Calculations on the 2nd TS of Si-Sn scission in SiGeSn wet etching (etchant HF, water solvent, cluster model SiF3-SnH3) (3 further explicit waters, etchant at 1 mol/L, associative path; at this point: Si-Sn breaks) with B3LYP-D4/C-PCM yield a Si-Sn distance (bond to the leaving group) of 3.463 Å and a magnitude of the imaginary frequency of 72 cm-1.
With B3LYP-D4/C-PCM, we obtain for the second intermediate along the pathway by which HF breaks the Si–Sn bond of SiF3-SnH3 (a cluster representing SiGeSn) in water (3 further explicit waters, etchant at 1 mol/L, associative path; at this point: with the bond broken and a new group on the center) a Si-Sn distance (bond to the leaving group) of 4.481 Å.